{"compound": "In4AlAs2Sb3", "space_group": "Imm2", "method": "N12-SX", "calculated smallest direct gap [eV]": 0.513}
{"compound": "RbMgBi", "space_group": "P4/nmm", "system": "neutral Bi vacancy, 24-atom host supercell", "method": "r2SCAN+rVV10", "calculated widest gap near the Fermi level [eV]": 0.585, "calculated gap between filled and empty levels [eV]": 0.000}
{"compound": "HfZrSe2Te2", "space_group": "C2/m", "method": "r2SCAN+D3(BJ)", "remark": "doubtful: a label or description may not fit the structure that was computed", "lattice constant a [Å]": 6.700}
{"compound": "Y2Pt2In(100) slab", "space_group": "P4/mbm", "system": "11.5 Å thick layer", "method": "WC", "remark": "doubtful: it includes the strain energy of another functional's geometry", "surface energy [J/m2]": 1.61}
{"compound": "BaMgBiH(11-20) slab", "space_group": "P3m1", "system": "7.2 Å thick layer", "method": "HSE", "ionization energy [eV]": 4.48}
{"compound": "Ir2Rh3Co5", "space_group": "P3m1", "method": "LDA", "density of states within about 0.4 eV of the Fermi level [states/eV per atom]": 1.256, "spin polarisation near the Fermi level [%]": -2.04, "largest spin moment on one atom [μB]": 1.609}
{"compound": "m-GaTe", "system": "2D form, 2-layer-thick film", "method": "LDA", "electron affinity [eV]": 3.61}
{"compound": "cubic Hf3N4", "space_group": "I-43d", "system": "Te substitutional on Hf, 1 of 24 replaced", "method": "MACE-MPA-0 (machine-learned potential)", "substitution energy [eV]": 8.14}
{"compound": "Nb2RhS6", "system": "neutral S vacancy (site 1 of 3) in a sheet, 45-atom cell, from the pure elements", "method": "rev-vdW-DF2", "remark": "doubtful: it includes the strain energy of another functional's geometry", "defect formation energy [eV]": 2.24}
{"compound": "Pd5Au2Zn2", "space_group": "C2/m", "system": "neutral Pd vacancy (next to 2 Au, 6 Pd and 4 Zn), 36-atom host supercell", "method": "r²SCAN", "mean outward shift of the defect site's first shell of neighbours [Å]": -0.055, "largest shift of a host atom [Å]": 0.201}
{"compound": "Fe5Pt2Ni5", "space_group": "C2/m", "method": "MACE-MPA-0 (machine-learned potential)", "volume [Å³/atom]": 12.3}
{"compound": "Ba2Mg17", "space_group": "R-3m", "system": "K substitutional on Ba, 1 of 4 replaced", "method": "GGA-PBEsol", "density of states within about 0.4 eV of the Fermi level [states/eV per atom]": 0.517}
{"compound": "Cs2Cd2OSe2(010) slab", "space_group": "C2/m", "system": "8.7 Å thick layer", "method": "HISS+SOC", "ionization energy [eV]": 5.08}
{"compound": "Nb3ReSe8", "space_group": "Cm", "system": "sheet, 1 layer", "method": "HSEsol", "remark": "doubtful: this k-mesh is coarse for a metal", "ionization energy [eV]": 5.76}
{"compound": "SbTeSe", "space_group": "C2/m", "method": "r²SCAN", "lattice constant a [Å]": 14.46, "lattice constant b [Å]": 4.224, "lattice constant c [Å]": 6.893, "density [g/cm³]": 5.703, "mean distance to the nearest neighbour [Å]": 2.634, "β of the conventional cell [°]": 114.7}
{"compound": "NbW2MoS8", "space_group": "Pmm2", "system": "neutral Nb interstitial, supercell size: 24 atoms, reference: pure elements", "method": "r2SCAN+D3(BJ)", "remark": "doubtful: the cells may differ in a second way, such as a distortion that only some of them made, so their differences needn't come from the stated change", "defect formation energy [eV]": -0.12}
{"compound": "NaCaCoH6", "space_group": "F-43m", "system": "neutral Na vacancy, 36-atom host supercell", "method": "WC", "net spin moment of the cell [μB]": 1, "largest spin moment on one atom [μB]": 0.264}
{"compound": "Hf2CN", "space_group": "R3m", "method": "r²SCAN", "density of states within about 0.4 eV of the Fermi level [states/eV per atom]": 0.305}
{"compound": "Ca2MgCu4(101) slab", "space_group": "I4/mcm", "system": "9.0 Å thick layer", "method": "HSE", "density of states within about 0.2 eV of the Fermi level [states/eV per atom]": 0.408}
{"compound": "CoSn4(110) slab", "space_group": "Ccce", "system": "8.2 Å thick layer", "method": "LDA", "work function [eV]": 4.50}
{"compound": "Sc6BiSb2Se3", "space_group": "C2/m", "method": "r²SCAN", "density of states within about 0.4 eV of the Fermi level [states/eV per atom]": 0.489, "shear modulus (Hill average) [GPa]": 45.95, "Young's modulus (Hill average) [GPa]": 114.5, "energy of mixing from Sc2BiSe and Sc2SbSe in the R-3m structure [meV/atom]": 1.053, "Poisson's ratio (Hill average)": 0.246, "longitudinal speed of sound in a polycrystal [km/s]": 4.869}
{"compound": "Sn2GeS2Se4", "space_group": "C2/m", "method": "LDA", "mean electron mass [m_e]": 0.35}
{"compound": "Ti3O4", "space_group": "I4/mmm", "system": "S substitutional on O (4-fold site), 1 of 20 replaced", "method": "GGA-PBEsol", "substitution energy [eV]": 4.16}
{"compound": "RbIF", "system": "(101) slab, roughly 8 angstroms thick, using the ordered phase's crystallographic axes", "method": "HISS", "calculated smallest direct gap [eV]": 3.107}